Computed values

At the PET-MAD-S 1.6+D3(BJ) (machine-learned potential) level, Au1 Cu1 F6 in R$\bar{3}$ shows a lowest optical phonon at the zone centre (negative if imaginary) of 96.09 cm⁻¹.

According to MACE-MPA-0 (machine-learned potential), BaNiSb in P213 has a lowest optical phonon at the zone centre (negative if imaginary) of 39.28 cm⁻¹.